When the indium aluminum antimonide InAlSb2 (No. 115) (temperature: 300, mass of: In, mass: 69.7) is calculated with Boltzmann equation in the hybrid HSE06, with In's mass set to 69.7, the ⟨κl⟩ (300 K, BTE, HSE06, one element assigned a different mass) is 27.78 W m-1 K-1, the lattice thermal conductivity along the most conductive direction at 300 K from the Boltzmann transport equation (HSE06, atomic mass of one element changed) is 29.43 W m-1 K-1, the smallest eigenvalue of κ_lat (HSE06, phonon BTE, T = 300 K, one element's mass altered) is 24.48 W m-1 K-1, the lattice thermal conductivity anisotropy ratio κ_max/κ_min at 300 K (BTE, HSE06, one element's mass changed) is 1.20, the HSE06-BTE mean phonon thermal conductivity κph at 300 K with no isotope disorder and the mass of one element substituted is 28.15 W m-1 K-1 and the mean relative phonon linewidth at 300 K (BTE, HSE06, one element's mass changed) is 0.45 %.
When wurtzite-derived Mg2SbN3 (Cmc21) (temperature: 300, mass of: Sb, mass: 28.1) is calculated with Boltzmann equation in the hybrid HSE06, with Sb's mass set to 28.1, the ⟨κl⟩ (300 K, BTE, HSE06, one element assigned a different mass) is 62.29 W m-1 K-1, the lattice thermal conductivity along the most conductive direction at 300 K from the Boltzmann transport equation (HSE06, atomic mass of one element changed) is 70.49 W m-1 K-1, the smallest eigenvalue of κ_lat (HSE06, phonon BTE, T = 300 K, one element's mass altered) is 54.97 W m-1 K-1, the lattice thermal conductivity anisotropy ratio κ_max/κ_min at 300 K (BTE, HSE06, one element's mass changed) is 1.28, the HSE06-BTE mean phonon thermal conductivity κph at 300 K with no isotope disorder and the mass of one element substituted is 66.26 W m-1 K-1 and the mean relative phonon linewidth at 300 K (BTE, HSE06, one element's mass changed) is 0.43 %.